Simulation summary

DFT-r2SCAN run on a-Ga-Zn-O (cation ratio Ga:Zn = 1:5), Zn atom (bonded to 4 O; 3.97 Å from the defect) at interstitial H (charge +1; as a hydroxyl; nearest metals Zn at 2.4 Å, Ga at 2.5 Å, Zn at 2.6 Å, Zn at 2.6 Å and Zn at 2.8 Å) (remark: not checked against measurements; a learned potential made the glass; includes a lasting rearrangement of the glass; without the cell's charged background, about 0.2 eV higher per unit of positive charge; with the core hole its sign may differ) finished: initial-state chemical shift of the Zn 1s binding energy from its mean in the defect-free film = -0.34 eV, initial-state zinc 1s core-electron binding energy minus that of the same atom without the defect = -0.13 eV
DFT-r2SCAN run on a-Ga-Zn-O (cation ratio Ga:Zn = 1:2), Zn atom (with a share of the trapped electrons; neighbours O at 2.01, 2.14 and 2.19 Å; nearest metal Zn at 2.46 Å; 1.97 Å from the defect) at an O vacancy (charge 0; the missing O was bonded to 4 Zn; nearest metals Zn at 1.7 Å, Zn at 1.8 Å, Zn at 2.0 Å, Zn at 3.1 Å and Zn at 3.3 Å) (remark: not checked against measurements; a learned potential made the glass; with the core hole its sign may differ) finished: initial-state chemical shift of the Zn 1s binding energy from its mean in the defect-free film = 0.79 eV, initial-state zinc 1s core-electron binding energy minus that of the same atom without the defect = 0.17 eV